First-principles data

| compound | space group | system | functional | remark | result |
|---|---|---|---|---|---|
| cyclo[C(CH(CH3)2)CH2CH2C(CH3)CHCH] adsorbed on Ru(10-11) | - | - | RPBE//rev-vdW-DF2 | the same calculation in rev-vdW-DF2 missed its lab check; some starts fell apart, so it may be short-lived | adsorbate binding energy (negative = attractive) -0.48 eV; formation energy with CH₄(g) and H₂(g) as reference states 9.69 eV |
| reaction WO₂Cl₂* + H* → WO₂Cl* + HCl* on the W(110) surface | - | - | rev-vdW-DF2 | this method missed its lab check; a pose with a barely broken bond is lower; probably too high; no saddle, and the path may rise further | barrier along the proposed path, relative to the separately adsorbed reactants 2.07 eV |
| C₂H₄N₃⁺ dissolved in water | - | singlet, protonated at ring N ×2; ligand, in any protonation state: 1,2,3-triazole | ωB97M-V/SMD//B3LYP-D4 with 12 explicit outer waters | - | average total IAO charge on the outer-sphere water molecules 0.20 e |
| substrate-free ZrO₂ film with a thickness of 4 cation layers, cut parallel to the (101) plane of the polar Pca21 crystal | - | c-axis polarization, 37 Å² cell, 3 H₂O added to each surface, 1 H⁺ relocated from the positively poled to the negatively poled surface | HSE06 on r2SCAN+rVV10 geometries | not checked against measurements; sensitive to the arrangement of H; the k-mesh can miss a band edge | χ (bulk CBM, P⁺ surface) 0.77 eV; E_vac − E_CBM(bulk) at the negative polar face 1.10 eV |
| HfMo2 | Fd-3m | r2SCAN structure | r2SCAN + Boltzmann transport with a constant relaxation time | this method missed its lab check on Hall coefficients for a constant mean free path | weak-field ordinary Hall coefficient at 295 K 1.12 ×10⁻¹⁰ m³/C |
| gas-phase dissociative electron attachment e⁻ + TiCl3(NHMe) → TiCl3⁻ + NHMe | - | - | PBE0-D3(BJ)//ωB97X-D3(BJ) | not checked against measurements | thermochemical onset at 0 K 1.10 eV |
| gas-phase reaction [AlH2(NH2)]2 → 2 AlH2(NH2) | - | - | ωB97M(2)//PBE0-D3(BJ) | not checked against measurements | heat of dissociation at 298 K 233.6 kJ mol⁻¹ |
| HfSiO4 | I41/amd | vacancy of Si, net spin 2 μB at charge 0 and 1 μB at charge -1 | r2SCAN | the same atoms are lower as another defect; this method missed its lab check | (0/−) CTL above the VBM 1.63 eV; (0/−) CTL below the CBM 4.37 eV |
| HfCl₄/Si(111):H, with each top-layer Si bonded to a single H | - | molecular adsorption, coverage 0.87 nm⁻² | r2SCAN+rVV10 | - | shortest bond length between an Hf atom of the adsorbate and an H atom of the surface 2.59 Å; largest change in Hf-Cl bond length on adsorption 0.010 Å |
| extra In atom in porous OSG (SiCOH) with CH3:Si = 2:3 | - | averaged over cells with only the lowest-energy site of each counted | HSE06 on r2SCAN geometries | not checked against measurements; the glass is a bond-switching model | (+/0) CTL above the VBM 4.91 eV |
| Si substituting for Al at the Σ3 (112)[1-10] symmetric tilt grain boundary in L12 Al3Sc | - | 0.61 solute atoms per nm² | PBEsol | not checked against measurements | segregation energy at the most favourable site relative to the corresponding bulk Al₃Sc site, negative if bound -0.58 eV |
| an extra Ru atom in amorphous Nb2O5 | - | mean over cells' lowest sites | r2SCAN+rVV10 on r2SCAN geometries | not checked against measurements; a learned potential made the glass; charge or spin leaves the guest in some cells | (+/0) CTL above the VBM 2.67 eV |
| AlN | P63mc | ordered alloy with Ga on 1 of 4 Al sites, wurtzite structure, neutral Al3GaN4 cell of symmetry P3m1, Ga fills whole (0001) planes, in tension along [0001], other stresses relaxed | RPBE | - | true stress in tension at 1% strain 3.21 GPa; true stress in tension at 2.5% strain 8.04 GPa; true stress in tension at 5% strain 15.9 GPa; true stress in tension at 7.5% strain 22.9 GPa; true stress in tension at 10% strain 28.6 GPa; true stress in tension at 12.5% strain 32.0 GPa |
| the gas-phase dissociative electron attachment e⁻ + SnMe3(O2CH) → SnMe2(O2CH) + CH3⁻ | - | - | PBE0-D3(BJ)//ωB97X-D3(BJ) | not checked against measurements | thermochemical onset at 0 K 2.96 eV |
| amorphous In-Zn oxide (In:Zn = 5:1) | - | O atom (bonded to 3 In and 1 Zn; 3.10 Å from the defect) at interstitial H (charge -1; as H on metal; nearest metals Zn at 1.6 Å, In at 1.9 Å, In at 2.9 Å, Zn at 3.1 Å and In at 3.5 Å) | LAK on r2SCAN geometries | such values missed their lab check; a learned potential made the glass; usually not the lowest form at this charge | ¹⁷O quadrupolar coupling constant C_Q 1.29 MHz |
| clean Mo(110) surface | - | reaction C6H6 → C6H5* + H* (by C-H scission), cell footprint 1.12 nm², gas pressure set to 10 Pa | transition-state theory on optB88-vdW//r2SCAN+rVV10 | r2SCAN+rVV10 missed its lab check on sticking probabilities | Arrhenius activation energy Ea with the adsorbed state as initial state, T = 250 °C 0.76 eV; log10 of the forward rate constant from the adsorbed state (s⁻¹) at 250 °C 6.1; log10 of the reverse rate constant in s⁻¹ at 250 °C 5.4; log10 of the probability of reaction per gas-surface collision at 250 °C 0.0 |
| IGZO (InGaZnO₄) | P2/m | Al–vacancy complex (Al_Ga–v_Ga), Ga and Zn ordered in rows, charge -2, spin 1/2, about Cs symmetry, nucleus: Ga with 4 O at 1.80 to 1.94 Å, 4.09 Å from the atom with the most spin, mean of 2 alike | HSE06 | - | e²qQ/h for ⁶⁹Ga -31.1 MHz; EFG asymmetry parameter η 0.51; site spin magnetisation (Voronoi-cell integration) 0.000 electrons |
| single Cu adatom on the Cu_0.75Cr_0.25 surface alloy on Cu(111) (alloyed in the top layer only) | - | - | transition-state theory on PBEsol | not checked against measurements; the added element's arrangement is assumed | hopping rate per path in the easiest direction at 25 °C 4e+07 s⁻¹; hopping rate per path in the easiest direction at 100 °C 3.6e+08 s⁻¹; hopping rate per path in the easiest direction at 250 °C 4.4e+09 s⁻¹; hopping rate per path in the easiest direction at 400 °C 1.8e+10 s⁻¹ |
| gas-phase dissociation InMe2(AsH3) → InMe(AsH3) + CH3 | - | - | B2GP-PLYP-D3(BJ)//ωB97X-D3(BJ) | not checked against measurements | dissociation energy at 0 K 1.05 eV |
| SiH₄ adsorbed at the bare (100) facet of TiC | - | molecular adsorption, coverage 0.82 nm⁻² | r2SCAN+rVV10 | at best metastable, as a reacted form is lower in r2SCAN+rVV10 | shortest bond length between an H atom of the adsorbate and an Ti atom of the surface 1.92 Å; shortest bond length between an Si atom of the adsorbate and an C atom of the surface 1.85 Å; largest change in Si-H bond length on adsorption 0.197 Å |
| gaseous Se(SMe)2⁻ | - | doublet, anion of: bis(methanethiolato)selenium | ωB97X-D3(BJ) | - | charge on the Se atom from Hirshfeld population analysis (HPA) -0.25 e; least positive Hirshfeld charge on one methanethiolato ligand -0.38 e; most positive Hirshfeld charge on one methanethiolato ligand -0.37 e; Hirshfeld atomic spin population of selenium 0.45; lowest Hirshfeld spin population on one methanethiolato ligand 0.27; highest Hirshfeld spin population on one methanethiolato ligand 0.28 |
| o-hafnium oxide | Pca2₁ | Ti interstitial migration, path: the lowest for long-range travel along one line, charge +2 | PBEsol | depends on the cell's size; a change of spin could lower the barrier; not checked against measurements | migration energy barrier 2.75 eV; migration volume (positive if pressure raises the barrier) -1.4 Å³ |
| cleavage of the Si–O bond by aqueous F⁻ in the Si(OH)₃-OSiH₃ cluster model of SiO₂ | - | associative pathway, 6 additional explicit waters, etchant concentration 1 mol/L | B3LYP-D4/C-PCM | this method missed its lab check | Gibbs free energy rise ΔG (25 °C, between the two barrier-defining points of ωB97M-V) 66.2 kJ mol⁻¹ |
| a-In-Ga-O (cation ratio In:Ga = 3:1) | - | In atom (with a share of the trapped electrons; neighbours O at 2.10, 2.14, 2.19, 2.21 and 2.32 Å; nearest metal In at 3.00 Å; 2.23 Å from the defect) at an O vacancy (charge 0; the missing O was bonded to 3 In; nearest metals In at 1.8 Å, In at 2.2 Å, In at 2.3 Å, In at 2.8 Å and Ga at 3.8 Å) | HSE06 on r2SCAN geometries | such values missed their lab check, which had only other elements; a learned potential made the glass | ¹¹⁵In C_Q -177 MHz; EFG asymmetry parameter η 0.42 |